Simulation summary

* Ge1 Zr3 (space group No. 1), neutral zirconium vacancy defect (Vac_Zr) (4-fold site), 32 atoms/cell: AM05 density of states within about 0.4 eV of the Fermi energy 1.038 states/eV per atom
* Sn1 V2(110) (space group No. 139), thickness t = 11.4 Å: PET-OMat-S (machine-learned potential) surface energy 1.30 J/m²
* pseudobrookite-type dialuminium titanium pentaoxide, antimony substituting for titanium (Sb_Ti), on 1 of 6 sublattice sites: r2SCAN length of lattice vector a 3.606 Å, lattice parameter b 9.382 Å, lattice constant c 9.779 Å, average distance from the dopant site to its 6 nearest neighbors 2.075 Å, atomic volume change ΔΩ/Ω0 1.879 %
* Al1 C1 Cr1 Ta1 (space group No. 187): HSE06 (remark: doubtful: it includes the strain energy of another functional's geometry) formation energy from the elements -0.28 eV atom⁻¹
* Hg2 S3 Se1 Zn2 (space group No. 8): vdW-DF-cx electron effective mass m* 0.07 m₀
* Ge1 Te6 Ti1 (space group No. 12), ultrathin sheet, thickness of 2 layers: rVV10 hole conductivity effective mass (directional harmonic mean) 0.155 m₀
* Al6 Ni1 Ti1(010) (space group No. 12), thickness t = 3.9 Å: LDA (remark: doubtful) electron work function 4.16 eV
* In8 Mg4 Sr1 (space group No. 12), neutral antisite indium on the magnesium sublattice (In_Mg), pure-element reservoirs, 26-atom supercell: HSE06 (remark: doubtful: it includes the strain energy of another functional's geometry) formation enthalpy 0.45 eV
* Fe2 Se1 Te3 (space group No. 6), neutral antisite selenium on the tellurium sublattice (Se_Te) (site 2 of 3), pure-element reservoirs, 24-atom supercell: MS1 (remark: doubtful: it includes the strain energy of another functional's geometry) formation enthalpy -0.14 eV
* Ca2CoSn8 (space group P4/mmm), neutral Sn vacancy (site 2 of 3), 33-atom cell, from the pure elements: HSE06 (remark: doubtful: it includes the strain energy of another functional's geometry) formation enthalpy 0.43 eV
* Mn1 Ru2 W1 (space group No. 225), hafnium substituting for tungsten (Hf_W), on 1 of 8 sublattice sites: PBEsol density of states within about 0.4 eV of the Fermi energy 0.609 states/eV per atom, electron spin polarization in an energy window around EF 34.34 %, total spin magnetic moment of the cell 35.3 Bohr magnetons, largest on-site spin moment 3.530 Bohr magnetons
* Cd5 S8 Se2 Zn5 (space group No. 8), neutral sulfur vacancy defect (Vac_S) (site 4 of 8), 40 atoms/cell: HSE06 theoretical largest spacing between adjacent energy levels near the Fermi level 2.378 eV, theoretical energy gap between occupied and unoccupied states 2.378 eV